{"compound": "Gd-substituted wurtzite AlN (16.7% cation-site substitution)", "system": "(0001) film, equibiaxial strain -1%, one SQS realization (Al₄₀Gd₈N₄₈), lowest unconstrained path found for polarization switching in 48 f.u.", "method": "HSE06 on r²SCAN+rVV10 geometries", "remark": "4f levels left out", "calculated bandgap (at the transition state) [eV]": 4.04}
{"compound": "sphalerite-type Ga₀.₇₅Sc₀.₂₅N with Gd occupying 4.17% of the cation sublattice", "system": "cell and ions relaxed to zero stress, single Ga₃₄Sc₁₂Gd₂N₄₈ SQS cell", "method": "HSE06 on r²SCAN+rVV10 geometries", "remark": "this method missed its lab check; 4f levels left out", "calculated bandgap (counting any defect levels) [eV]": 3.46}
{"compound": "tetragonal (P42/nmc) ZrO2 with Ce on 6.25% of the cation sites", "system": "clamped to the polar phase's (111) plane at 0% biaxial strain, in its own lowest orientation, one quasi-random Zr30Ce2O64 cell", "method": "r2SCAN", "remark": "not checked against measurements", "calculated bandgap (counting any defect levels) [eV]": 2.69}
{"compound": "Pbca-ZrO₂ (antipolar orthorhombic polymorph)", "system": "in-plane lattice fixed to the polar phase's (111) plane at -2% biaxial strain, most stable orientation of this phase", "method": "HSE06 on r²SCAN+rVV10 geometries", "remark": "not checked against measurements", "calculated bandgap [eV]": 5.53}
{"compound": "polar orthorhombic ZrO₂ with Si substituting for 6.25% of the cations", "system": "(001) film, -2% biaxial strain, one Zr₃₀Si₂O₆₄ SQS", "method": "PBEsol", "remark": "not checked against measurements", "calculated bandgap (counting any defect levels) [eV]": 3.78}
{"compound": "La-substituted wurtzite Al₀.₇₅Sc₀.₂₅N (8.33% cation-site substitution)", "system": "-2% biaxially strained (0001) film, disorder represented by a single Al₃₂Sc₁₂La₄N₄₈ SQS, concerted polarization flip through the flat-layered hexagonal structure", "method": "HSE06 on r²SCAN+rVV10 geometries", "calculated bandgap (at the transition state) [eV]": 2.73}
{"compound": "GaN, layered hexagonal, buckling suppressed by constraint, Y dopant on 4.17% of cation sites", "system": "cell and ions relaxed to zero stress, single Ga₄₆Y₂N₄₈ SQS cell", "method": "HSE06 on r²SCAN+rVV10 geometries", "remark": "this method missed its lab check", "calculated bandgap (counting any defect levels) [eV]": 2.65}
{"compound": "tetragonal polymorph of ZrO₂ (P42/nmc) with carbon replacing 6.25% of the host cations", "system": "cell and ions relaxed to zero stress, single Zr₃₀C₂O₆₄ SQS cell", "method": "HSE06", "remark": "not checked against measurements; the tetragonal cell is distorted, and is tetragonal only on average", "calculated bandgap (counting any defect levels) [eV]": 5.64}
{"compound": "Sc/V co-doped tetragonal ZrO₂ (P42/nmc) with 9.38% Sc and 9.38% V on the cation sites", "system": "cell and ions relaxed to zero stress, single Zr₂₆Sc₃V₃O₆₄ SQS cell", "method": "HSE06", "remark": "not checked against measurements; the tetragonal cell is distorted, and is tetragonal only on average", "calculated bandgap (counting any defect levels) [eV]": 3.95}
{"compound": "NaCl-type MgO with 1 Be substituted for Mg per 16 formula units", "system": "unstressed R3m structure", "method": "DD-PBE0 on r²SCAN+rVV10 geometries", "remark": "not checked against measurements", "calculated bandgap [eV]": 7.93}
{"compound": "antiparallel bilayer of WSi2N4 on MoSi2N4 in AbBcBbA BaAcAaB stacking", "system": "registry given bottom first, anions in caps, strained to a shared lattice constant a", "method": "HSE06 on r²SCAN+rVV10 geometries", "remark": "not checked against measurements", "calculated bandgap [eV]": 2.06}
{"compound": "Lu- and Nb-codoped o-HfO₂ (Pca2₁), Lu at 6.25% and Nb at 6.25% of the cation sublattice", "system": "cell and ions relaxed to zero stress, single Hf₂₈Lu₂Nb₂O₆₄ SQS cell", "method": "PBEsol", "remark": "not checked against measurements", "calculated bandgap (counting any defect levels) [eV]": 3.12}